Computed values

formula & case & method & remark & BE(Mo 3d5/2) relative to the Fermi edge with single-line experimental calibration [eV] & Mo 3d5/2 relative binding energy (substrate line set to zero) [eV] \\
\hline
clean Mo(110) surface & surface Mo atom (bonded to H and 10 Mo, and to 2 C of the adsorbate; 0.1 Å above the adsorbate-free surface's top heavy atom) beside reacted EtI (split into C2H5 (on Mo) and I (on Mo)), coverage 0.89 per nm² & RPBE ΔSCF on r2SCAN+rVV10 geometries & its lab check passed, but had no case like this; other products may be lower & 227.85 & -0.05 \\